Calculated properties

r²SCAN predicts that Ba3RuO6 (R-3) has a crystallographic density D_x of 5.57 g cm⁻³, an energy above the convex hull of competing phases of 103 meV atom⁻¹, a cohesion energy of 5.16 eV/atom and an electronic density of states at the Fermi level N(E_F) of 0.61 per eV per atom.
HSE06, with r2SCAN's spin-orbit correction gives S2Sb (No. 4) a calculated bandgap of the PV cell absorber of 1.67 eV.